Simulation summary

Neutral antisite Sn on the Ge sublattice (site 2 of 4) in triclinic SnSi₅C₂Ge₄ (#1) (24-atom simulation cell, with respect to the elemental phases) was studied in HSE06 (remark: doubtful: it includes the strain energy of another functional's geometry), where its E_form equals 0.80 eV.
A (101) slab of tetragonal Fe₂Pt₅Ni₃ (#123) (film thickness 10.6 Å) was studied in HISS, where its computed band gap E_g equals 0.00 eV.